First-principles data

- hydroxylated wurtzite ZnO(0001) surface with 5.6 OH per nm² in bridge sites, surface Zn atom (bonded to 3 O; 1.3 Å below the adsorbate-free surface's top heavy atom) beside reacted AlEt3 (split into C4H10Al (on O) and C2H5 (on Zn)), coverage 0.92 × 10¹⁴ cm⁻²: HSE06 ΔSCF on r2SCAN+rVV10 geometries (remark: its lab check passed, but had no case like this; the slab has an unscreened polarization field; the slab's own field lowers the top's lines by roughly 0.2 eV against the substrate's; its calibration, in a metal, may not carry over; other products may be lower) core-level Zn 2p3/2 binding energy (from the vacuum level of the adsorbate-free surface, calibrated to one measured line) 1024.55 eV